DFT results

## substitutional Si on Al sites at the NiAl(110)/TaN(0001) interface (WC-type TaN, Ta-terminated), A = 1.51 nm² per solute, coincidence lattice of 13:20 surface meshes, azimuthal rotation 16.1°, TaN strained by 1.5% and -0.6%
DFT (r2SCAN) results
remark: not checked against measurements; an idealized interface, with no sites tried inside the TaN; the host has moments that may be an artifact; the conductor would break within itself first
free-surface segregation energy from a substitutional site in bulk NiAl (negative if bound) (solute on the TaN fracture surface): 1.53 eV